Computed values

compound	space group	system	theory	remark	⁶¹Ni anisotropic hyperfine coupling (A∥ − A_iso)/2 [MHz]
HfSiO4	I41/amd	Ni on Hf's site, charge -1, spin 3/2, about Cs symmetry, nucleus: Ni with 6 O at 1.99 to 2.13 Å, part of the defect and with the most spin	HSE	transition-metal guests' couplings missed their lab check; the orbital term is left out, and may be large	15.0
α-aluminum oxide	R-3c, No. 167	Ni dopant on an Al site (Ni_Al), charge -1, spin 1, about C3 symmetry, nucleus: Ni with 6 O at 1.98 to 2.07 Å, part of the defect and with the most spin	r2SCAN on HSE06 geometries	transition-metal guests' couplings missed their lab check; the orbital term is left out, and may be large	1.85
anatase TiO2	I41/amd	Ni on Ti's site, charge -1, spin 1/2, about D2d symmetry, nucleus: Ni with 6 O at 1.85 to 1.99 Å, part of the defect and with the most spin	PBEsol on HSE06 geometries	transition-metal guests' couplings missed their lab check; the orbital term is left out, and may be large	67.8
antiferrodistortive STO	-	Ni dopant on a Ti site (Ni_Ti), charge -1, spin 1/2, about C1 symmetry, nucleus: Ni with 6 O at 1.90 to 2.06 Å, part of the defect and with the most spin	DD-PBE0 on HSE06 geometries	transition-metal guests' couplings missed their lab check; some of the distortion may be the host's own; the orbital term is left out, and may be large	-71.8